Simulation summary

Compound & Space group & Case & Functional & Remark & E$_{vac}$ − E$_{F}$ [eV] & measured \\
\hline
FeSn4 & P4/mcc & (101) surface, 4.2 Å film & DFT (r2SCAN) & doubtful & 4.2 & - \\
Ag1 Ni2 Sn4 & R-3m, no. 166 & (0001)-oriented surface, thickness t = 8.8 Å & DFT (PBEsol) & - & 4.2 & - \\
Co1 Cs1 Cu1 S2 & I-4m2, no. 119 & (100)-oriented surface, thickness t = 5.7 Å & DFT (PBEsol) & - & 3.6 & - \\
Co1 Cu1 Ni2 & P4/mmm, no. 123 & (110)-oriented surface, thickness t = 5.2 Å & DFT-LDA & - & 4.8 & - \\
Au8 Ge1 In2 & Immm, no. 71 & (001)-oriented surface, thickness t = 17.7 Å & TM & - & 4.5 & - \\
Ag1 Ge1 Ni1 Sr1 & P4/nmm, no. 129 & (100)-oriented surface, thickness t = 7.9 Å & DFT (PBEsol) & - & 3.0 & - \\
Mg3 Pd1 & P6$_{3}$/mmc, no. 194 & (11-20)-oriented surface, thickness t = 4.6 Å & hybrid DFT (HSE06) & doubtful & 3.3 & - \\
δ-Pd$_{2}$Al$_{3}$ & - & (10-10)-oriented surface, thickness t = 10.9 Å & DFT (PBEsol) & - & 4.6 & - \\
Cs2 Sb1 Tl1 & Imm2, no. 44 & (100)-oriented surface, thickness t = 6.9 Å & DFT (PBEsol) & - & 2.4 & - \\
Au1 O3 Ra2 & Immm, no. 71 & (001)-oriented surface, thickness t = 6.7 Å & hybrid DFT (HSE06) & - & 1.4 & - \\
VCr2Pt8 & Immm & (001) surface, 17.3 Å film & DFT-LDA & - & 5.2 & - \\
B2 Ca1 Co2 N1 & I4/mmm, no. 139 & (100)-oriented surface, thickness t = 3.4 Å & DFT (PBEsol) & - & 4.1 & - \\
TaNbW2 & P4/mmm & (110) surface, 4.5 Å film & r2SCAN+SOC & - & 4.6 & - \\
Al5 Ni1 & P4/mmm, no. 123 & (110)-oriented surface, thickness t = 5.9 Å & DFT (r2SCAN) & - & 4.5 & - \\
SrCa4Mg & - & (110) film, about 8 Å thick (on the ordered crystal's own axes), with La for the outermost Ca & rMS-RPBEl & - & 2.7 & - \\
Pt2 Rh1 Zn1 & R-3m, no. 166 & (10-10)-oriented surface, thickness t = 7.9 Å & HISS & doubtful & 4.8 & - \\
Ba3 Ga2 & C2/c, no. 15 & (110)-oriented surface, thickness t = 18.4 Å & DFT (PBEsol) & - & 2.3 & - \\
Ir3 Ru1 & R-3m, no. 166 & (11-20)-oriented surface, thickness t = 5.4 Å & DFT-LDA & - & 4.8 & - \\
AlB2-type ScB$_{2}$ & P6/mmm, no. 191 & (10-11)-oriented surface, thickness t = 8.5 Å & DFT-LDA & - & 4.1 & ScB2 (P6/mmm): work function = 2.9 eV (Richardson constant 4.6, thermionic emission) \\
L21 ZrCu$_{2}$In & - & (110)-oriented surface, thickness t = 4.5 Å & SG4 & - & 4.0 & - \\
rhombohedral NiS & - & (11-20)-oriented surface, thickness t = 18.8 Å & DFT (r2SCAN) & - & 5.4 & - \\
Ca1 Mg3 Sr2 & - & slab model of the (110) surface, ~9 Å thick, indexed on the ordered crystal's axes & DFT (PBEsol) & - & 3.0 & - \\
Mo3 Ta3 V2 & Immm, no. 71 & (010)-oriented surface, thickness t = 6.7 Å & r2SCAN+SOC & - & 4.8 & - \\
Ga3 Rh1 Sc4 & P4/mmm, no. 123 & (110)-oriented surface, thickness t = 7.0 Å & DFT (r2SCAN) & - & 4.0 & - \\
Si6 V1 W2 & C222, no. 21 & (001)-oriented surface, thickness t = 12.9 Å & hybrid DFT (HSE06) & - & 4.3 & - \\
Cu1 Rh1 Sc1 Si2 & I-4m2, no. 119 & (100)-oriented surface, thickness t = 7.7 Å & SOGGA & - & 4.2 & - \\
Ni & R-3m & (0001) surface, 12.0 Å film & BEEF-vdW & - & 5.2 & Ni (fcc, Fm-3m): work function = 5.15 eV \\
C1 V3 & Pmmn, no. 59 & (100)-oriented surface, thickness t = 6.2 Å & DFT (PBEsol) & - & 4.6 & - \\
Rh5 Sn1 & C2/m, no. 12 & (010)-oriented surface, thickness t = 7.8 Å & vdW-DF-cx & - & 5.1 & - \\
Ti5Co6Cu & Immm & (001) surface, 6.0 Å film & DFT (PBEsol) & - & 4.6 & - \\
As1 P1 V1 W1 & Pmn2$_{1}$, no. 31 & (010)-oriented surface, thickness t = 11.4 Å & rMS-RPBEl & - & 4.6 & - \\
Ti3SnC & P4/mbm & (100) surface, 5.9 Å film & DFT-LDA & - & 3.2 & - \\